Calculated properties

When a (110) slab of chalcopyrite silver aluminum sulfide is calculated with r2SCAN+rVV10, the surface energy γ is 0.70 J/m².

When a (103) slab of PbLu2O2 (I4/mmm) is calculated with r2SCAN, the surface energy γ is 0.87 J/m².

We ran r2SCAN on a (11-1) slab of Na7Sr8Mn8CuH48 (Imm2) (remark: may be polar) and found that its surface energy γ is 0.40 J/m².

When the (101) surface of β-Tl3VO4 (Imm2) is calculated with r2SCAN, the surface energy γ is 0.30 J/m².

We ran r2SCAN+rVV10 on a (01-12) slab of Na2Pb3Br8 (R-3m) and found that its surface energy γ is 0.24 J/m².

We ran PBEsol on a (211) slab of Heusler Ni2NbGa (spin-paired calculation) and found that its surface energy γ is 2.20 J/m².

When a (130) slab of MgZn4O5 (Cmc21) is calculated with r2SCAN, the surface energy γ is 1.23 J/m².

We ran r2SCAN on a (11-1) slab of Na8Tl7Ni8GeF48 (C2) (remark: may be polar) and found that its surface energy γ is 0.46 J/m².

We ran r2SCAN on a (100) slab of Fe2Co13 (C2/m) and found that its surface energy γ is 2.68 J/m².

We ran r2SCAN on a (10-17) slab of ScIn(BO3)2 (R-3) and found that its surface energy γ is 1.19 J/m².

When a (210) slab of FeSi-type ZrSb is calculated with r2SCAN, the surface energy γ is 1.21 J/m².

We ran r2SCAN+rVV10 on a (105) slab of NdGaSi (I41md) and found that its surface energy γ is 1.30 J/m².

We ran r2SCAN on a (103) slab of MgAu2 (I4/mmm) and found that its surface energy γ is 1.03 J/m².

We ran r2SCAN on the (010) surface of Mg5Ti13O30 (Pm) and found that its surface energy γ is 1.05 J/m².

When the (101) surface of SrCu2Si2 (I4/mmm) is calculated with r2SCAN, the surface energy γ is 1.14 J/m².

When a (312) slab of Ag2CuAsSe4 (I-42m) is calculated with r2SCAN+rVV10, the surface energy γ is 0.41 J/m².

When a (001) slab of Nb3AlC (Cmcm) is calculated with PBEsol, the surface energy γ is 2.61 J/m².

When the (023) surface of Mg3FeO4 (C2/m) is calculated with r2SCAN+U+rVV10, the surface energy γ is 1.23 J/m².

When a (021) slab of monazite-type neodymium arsenate is calculated with r2SCAN, the surface energy γ is 0.79 J/m².

When a (010) slab of Fe3Al2Si3 (P-1) (spin-paired calculation) is calculated with r2SCAN, the surface energy γ is 2.00 J/m².

When a (100) slab of G-phase Ti6Ni7Al16 (spin-paired calculation) is calculated with r2SCAN, the surface energy γ is 2.12 J/m².

When a (111) slab of ZrTiPd (P4/nmm) is calculated with r2SCAN+rVV10, the surface energy γ is 2.19 J/m².

When a (001) slab of Ca2Pt7HgP3 (I-4m2) is calculated with r2SCAN, the surface energy γ is 1.08 J/m².

When a (211) slab of B2 ScIr is calculated with PBEsol, the surface energy γ is 2.30 J/m².

When a (103) slab of LiPdBi (I4mm) is calculated with r2SCAN, the surface energy γ is 0.52 J/m².

When a (10-17) slab of ScZrMnNi3 (R3m) is calculated with r2SCAN, the surface energy γ is 2.10 J/m².

When a (112) slab of double perovskite Ca2CrTaO6 is calculated with r2SCAN, the surface energy γ is 1.57 J/m².

When a (10-11) slab of tristrontium aluminate (Sr3Al2O6) (R32) is calculated with r2SCAN, the surface energy γ is 1.01 J/m².

When a (0001) slab of Mg2ScSbO6 (R3) is calculated with r2SCAN (remark: may be polar), the surface energy γ is 1.64 J/m².

We ran r2SCAN on the (112) surface of TiW7 (P4/mmm) and found that its surface energy γ is 3.40 J/m².

We ran r2SCAN on the (1-10) surface of K2B4O5(OH)4·H2O (P-1) and found that its surface energy γ is 0.28 J/m².

We ran r2SCAN on a (0001) slab of EuYIn (P63/mmc) and found that its surface energy γ is 0.83 J/m².